Computed values

DD-PBE0 gives substitutional Cl on the O site in amorphous In-Zn-O (In:Zn = 2:1) (at an O site originally bonded to Zn at 1.87 Å, In at 2.04 Å, Zn at 2.05 Å) (remark: a learned potential made the glass; not checked against measurements; one site in one model; includes a lasting rearrangement of the glass) a V_O filling energy per ½Cl$_{2}$ (charge 0 vacant, +1 occupied, ε$_{F}$ at the CBM, negative if energy is released) of -2.13 eV and a V_O filling energy per ½Cl$_{2}$ (charge +2 vacant, +1 occupied, ε$_{F}$ at the CBM, negative if energy is released) of -3.57 eV.

HISS predicts that substitutional F on the O site in amorphous Ga-Zn-O (Ga:Zn = 2:1) (at an O site originally bonded to Ga at 1.82 Å, Ga at 1.95 Å, Zn at 1.98 Å) (remark: a learned potential made the glass; not checked against measurements; one site in one model) has a V_O filling energy per ½F$_{2}$ (charge 0 vacant, +1 occupied, ε$_{F}$ at the CBM, negative if energy is released) of -3.91 eV and a V_O filling energy per ½F$_{2}$ (charge +2 vacant, +1 occupied, ε$_{F}$ at the CBM, negative if energy is released) of -5.37 eV.

r²SCAN gives a substitutional chlorine impurity (Cl_O) in amorphous In-Ga-Zn-O of composition In:Ga:Zn = 1:1:2 (at an O site originally bonded to Zn at 1.94 Å, Zn at 2.00 Å, In at 2.12 Å, Ga at 2.14 Å) (remark: a learned potential made the glass; not checked against measurements; one site in one model; includes a lasting rearrangement of the glass) a V_O filling energy per ½Cl$_{2}$ (charge 0 vacant, +1 occupied, ε$_{F}$ at the CBM, negative if energy is released) of -2.45 eV and a V_O filling energy per ½Cl$_{2}$ (charge +2 vacant, +1 occupied, ε$_{F}$ at the CBM, negative if energy is released) of -3.11 eV.

DD-PBE0 gives substitutional Cl on the O site in amorphous Ga-Zn-O (Ga:Zn = 1:5) (mean over sites) (remark: a learned potential made the glass; not checked against measurements) a V_O filling energy per ½Cl$_{2}$ (charge 0 vacant, +1 occupied, ε$_{F}$ at the CBM, negative if energy is released) of -1.43 eV and a V_O filling energy per ½Cl$_{2}$ (charge +2 vacant, +1 occupied, ε$_{F}$ at the CBM, negative if energy is released) of -3.30 eV.